hybrid DFT (HSE06) gives sulfur substituting for nitrogen complexed with boron substituting for aluminum (S_N–B_Al) in wurtzite AlN (charge 0, spin 1/2, about Cs symmetry, nucleus: Al with 4 N at 1.86 to 1.90 Å, 4.81 Å from the atom with the most spin, mean of 2 alike) (remark: this charge is never the stable one) a ²⁷Al nuclear quadrupole coupling constant (NQCC) of 2.28 MHz, a η_Q of 0.78, a site spin magnetisation (Voronoi-cell integration) of 0.005 electrons, a s-orbital spin population in the atom's PAW sphere of 0.003 electrons and a net p-electron spin within the atom's projector augmented-wave sphere of 0.002 electrons.

r2SCAN on HSE06 geometries predicts that zinc substituting for aluminum complexed with carbon substituting for oxygen (Zn_Al–C_O) in alpha-Al₂O₃ (space group R3̄c, #167) (charge 0, spin 1/2, about C1 symmetry, nucleus: Al with 5 O at 1.80 to 2.03 Å and 1 C at 2.00 Å, 2.0 Å from the atom with the most spin) (remark: this charge is never the stable one; the sign means little, as η is near 1) has a ²⁷Al nuclear quadrupole coupling constant (NQCC) of 6.26 MHz.